With transition-state theory on rev-vdW-DF2//r2SCAN+rVV10, we obtain for the reaction O-H* + MoO2Cl2 → O-MoO2Cl* + HCl at a full inhibitor layer of (dimethylamino)trimethylsilane (bound by SiMe3(NMe2) + H* → SiC3H9* + C2H7N; 2.7 per nm²), less one molecule per cell, on amorphous WO3 with 4.1 OH per nm² (a model of tungsten's native oxide) (1.46 nm² cell, gas at 10 Pa) (remark: not checked against measurements; one patch of a glass that a learned potential made; with estimated vibrations) a Arrhenius activation energy of the reaction from the adsorbed state (400 °C) of 1.39 eV, a log10 of the rate constant of the reaction from the adsorbed state in s⁻¹ (400 °C) of 2.8, a log10 of the reverse rate constant in s⁻¹ (400 °C) of 9.8 and a log10 of the reaction probability per collision (400 °C) of -10.9.
Calculations on the reaction [C5H14NSi]* + HfCl4 → Cl* + [C5H14NSi]HfCl3* at a full inhibitor layer of (dimethylamino)trimethylsilane (bound by SiMe3(NMe2) → SiC5H14N* + ½ H2; 2.0 per nm²) on bare (0001) face of cobalt (1.47 nm² periodic slab, gas held at 10 Pa) with transition-state theory on rev-vdW-DF2//r2SCAN+rVV10 (remark: not checked against measurements; from a constrained structure, not a true saddle; the rate leaves out the wait in a deeper state, so may be far too fast; the top may be a constrained point on the way into the layer; with estimated vibrations) yield a Arrhenius activation energy of the reaction from the adsorbed state (250 °C) of 0.15 eV, a log10 of the rate constant of the reaction from the adsorbed state in s⁻¹ (250 °C) of 11.0, a log10 of the reverse rate constant in s⁻¹ (250 °C) of -0.8 and a log10 of the reaction probability per collision (250 °C) of -1.4.
With transition-state theory on r2SCAN+rVV10, we obtain for the reaction O-H* + Ru(EtCp)2 → O-Ru(EtCp)* + EtCpH (Ru(EtCp)2 = bis(ethylcyclopentadienyl)ruthenium) at a full inhibitor layer of benzotriazole (bound by benzotriazole + OH* → C6H4N3* + H2O; 2.1 per nm²) on amorphous SiO2 with 4.1 OH per nm² (1.45 nm² cell, gas at 10 Pa) (remark: not checked against measurements; an unconfirmed saddle; one patch of a glass that a learned potential made; the slab has a lower form; with estimated vibrations) a Arrhenius activation energy of the reaction from the adsorbed state (250 °C) of 2.48 eV, a log10 of the prefactor of the reaction from the adsorbed state in s⁻¹ (250 °C) of 11.1, a log10 of the rate constant of the reaction from the adsorbed state in s⁻¹ (250 °C) of -12.8, a log10 of the reverse rate constant in s⁻¹ (250 °C) of 5.4 and a log10 of the reaction probability per collision (250 °C) of -22.1.
Calculations on the reaction [CH3S]* + Mo(CO)6 → [CH3S]Mo(CO)5* + CO at a full inhibitor layer of methanethiol (bound by MeSH + OH* → CH3S* + H2O; 4.5 per nm²), less one molecule per cell, on a-Al₂O₃ with a surface OH coverage of 7.2 per nm² (1.11 nm² periodic slab, gas held at 10 Pa) with transition-state theory on HSE06-D3(BJ)//r2SCAN+rVV10 (remark: not checked against measurements; an unconfirmed saddle; one patch of a glass that a learned potential made; the slab has a lower form; with estimated vibrations) yield a Arrhenius activation energy of the reaction from the adsorbed state (250 °C) of 1.05 eV, a log10 of the rate constant of the reaction from the adsorbed state in s⁻¹ (250 °C) of 2.0, a log10 of the reverse rate constant in s⁻¹ (250 °C) of 5.7 and a log10 of the reaction probability per collision (250 °C) of -7.4.
With transition-state theory on HSE06-D3(BJ)//r2SCAN+rVV10, we obtain for the reaction NH2* + Si(nBu)(OH)3 → C4H11O3Si* + NH3 (Si(nBu)(OH)3 = butyltrihydroxysilane) on amorphous Si₃N₄ with surface densities of 4.3 NH₂ and 4.3 NH per nm² (1.16 nm² periodic slab, gas held at 10 Pa) (remark: r2SCAN+rVV10 missed its lab check on sticking probabilities; its edge-sharing tetrahedra may be unusually reactive; one patch of a glass that a learned potential made; the slab has a lower form; with estimated vibrations) a Arrhenius activation energy of the reaction from the adsorbed state (250 °C) of 1.20 eV, a log10 of the rate constant of the reaction from the adsorbed state in s⁻¹ (250 °C) of 0.8, a log10 of the reverse rate constant in s⁻¹ (250 °C) of -1.4 and a log10 of the reaction probability per collision (250 °C) of -5.6.
Calculations on the reaction C2H3O2* + H2O → AcOH + OH* at a full inhibitor layer of acetic acid (bound by AcOH → C2H3O2* + ½ H2; 7.4 per nm²) on bare (110) face of tungsten (1.48 nm² periodic slab, gas held at 10 Pa) with transition-state theory on r2SCAN+rVV10 (remark: this method missed its lab check on layers' densities and losses; a higher saddle may lie on the way; an unconfirmed saddle; an upper limit) yield a Arrhenius activation energy of the reaction from the adsorbed state (250 °C) of 2.29 eV, a log10 of the prefactor of the reaction from the adsorbed state in s⁻¹ (250 °C) of 11.3, a log10 of the rate constant of the reaction from the adsorbed state in s⁻¹ (250 °C) of -10.8, a log10 of the reverse rate constant in s⁻¹ (250 °C) of 1.5 and a log10 of the reaction probability per collision (250 °C) of -24.5.
Calculations on the reaction O-H* + RuCpEt(CO)2 → O-RuEt(CO)2* + CpH (RuCpEt(CO)2 = dicarbonyl(cyclopentadienyl)(ethyl)ruthenium) on a-HfO₂ with a surface OH coverage of 6.7 per nm² (1.19 nm² periodic slab, gas held at 10 Pa) with transition-state theory on HSE06-D3(BJ)//r2SCAN+rVV10 (remark: r2SCAN+rVV10 missed its lab check on sticking probabilities; a higher saddle may lie on the way; one patch of a glass that a learned potential made) yield a Arrhenius activation energy of the reaction from the adsorbed state (250 °C) of 1.52 eV, a log10 of the rate constant of the reaction from the adsorbed state in s⁻¹ (250 °C) of -2.3, a log10 of the reverse rate constant in s⁻¹ (250 °C) of 7.3 and a log10 of the reaction probability per collision (250 °C) of -9.5.
Calculations on the reaction Ru(EtCp)2 → C14H17Ru* + H* (by C-H scission; Ru(EtCp)2 = bis(ethylcyclopentadienyl)ruthenium) at a full inhibitor layer of HCOOH (bound by HCOOH → CHO2* + ½ H2; 6.7 per nm²), less one molecule per cell, on bare (111) face of copper (1.48 nm² periodic slab, gas held at 10 Pa) with transition-state theory on r2SCAN+rVV10 (remark: not checked against measurements; an unconfirmed saddle; with estimated vibrations) yield a Arrhenius activation energy of the reaction from the adsorbed state (250 °C) of 1.53 eV, a log10 of the prefactor of the reaction from the adsorbed state in s⁻¹ (250 °C) of 13.9, a log10 of the rate constant of the reaction from the adsorbed state in s⁻¹ (250 °C) of -0.9, a log10 of the reverse rate constant in s⁻¹ (250 °C) of 9.6 and a log10 of the reaction probability per collision (250 °C) of -10.9.
Calculations on the reaction HfCp(NMe2)3 → C11H22HfN3* + H* (by C-H scission; HfCp(NMe2)3 = (cyclopentadienyl)tris(dimethylamido)hafnium) at a full inhibitor layer of 1-hexyne (bound by BuCCH → C6H9* + ½ H2; 6.3 per nm²), less one molecule per cell, on bare (0001) face of ruthenium (1.57 nm² periodic slab, gas held at 10 Pa) with transition-state theory on rev-vdW-DF2//r2SCAN+rVV10 (remark: not checked against measurements; from a constrained structure, not a true saddle; with estimated vibrations) yield a Arrhenius activation energy of the reaction from the adsorbed state (250 °C) of 5.26 eV, a log10 of the rate constant of the reaction from the adsorbed state in s⁻¹ (250 °C) of -42.3 and a log10 of the reaction probability per collision (250 °C) of -57.5.
With transition-state theory on optB88-vdW//r2SCAN+rVV10, we obtain for the reaction PH3 → PH2* + H* on clean Si(100)-p(2×2) with buckled dimers (1.18 nm² periodic slab, gas held at 10 Pa) (remark: r2SCAN+rVV10 missed its lab check on sticking probabilities; a lower path may exist) a Arrhenius activation energy of the reaction from the adsorbed state (250 °C) of 0.34 eV, a log10 of the rate constant of the reaction from the adsorbed state in s⁻¹ (250 °C) of 9.1, a log10 of the reverse rate constant in s⁻¹ (250 °C) of 1.4 and a log10 of the forward rate per site in s⁻¹, ignoring the reverse reaction (250 °C) of 4.6.
With transition-state theory on optB88-vdW//r2SCAN+rVV10, we obtain for the reaction Ru(dmbd)(CO)3 → Ru(dmbd)(CO)2* + CO* (Ru(dmbd)(CO)3 = tricarbonyl(2,3-dimethylbutadiene)ruthenium) at a full inhibitor layer of acetylacetone (enol) (bound by Hacac → C5H7O2* + ½ H2; 3.4 per nm²), less one molecule per cell, on pristine TiN(100) (1.78 nm² periodic slab, gas held at 10 Pa) (remark: not checked against measurements; its electronic state is in doubt; with estimated vibrations) a Arrhenius activation energy of the reaction from the adsorbed state (250 °C) of 1.16 eV, a log10 of the rate constant of the reaction from the adsorbed state in s⁻¹ (250 °C) of 0.6 and a log10 of the forward rate per site in s⁻¹, ignoring the reverse reaction (250 °C) of -9.0.
Calculations on the reaction [C4H9O3P]H* + MoCl5 → [C4H9O3P]MoCl4* + HCl at a full inhibitor layer of butylphosphonic acid (bound by BuPO3H2 + OH* → PC4H10O3* + H2O; 4.7 per nm²), less one molecule per cell, on amorphous Ta2O5 with 4.7 OH per nm² (1.27 nm² cell, gas at 10 Pa) with transition-state theory on rev-vdW-DF2//r2SCAN+rVV10 (remark: not checked against measurements; from a constrained structure, not a true saddle; one patch of a glass that a learned potential made; the products lie above the transition state; the reference layer relaxed to a lower form; the slab has a lower form; with estimated vibrations) yield a Arrhenius activation energy of the reaction from the adsorbed state (400 °C) of 0.42 eV, a log10 of the rate constant of the reaction from the adsorbed state in s⁻¹ (400 °C) of 10.1 and a log10 of the reaction probability per collision (400 °C) of -1.5.